DFT-r2SCAN run on Pt3InGa2 (P21/m) finished: volume = 17.4 Å³/atom
DFT-r2SCAN run on Ni4Rh7Ir (P-1) finished: volume = 12.9 Å³/atom
DFT-r2SCAN run on BaZnTeO5 (C2/c, no. 15) finished: volume = 14.4 Å³/atom
DFT-r2SCAN run on Sr2Pd6AlAs (R-3m, no. 166) finished: volume = 21.1 Å³/atom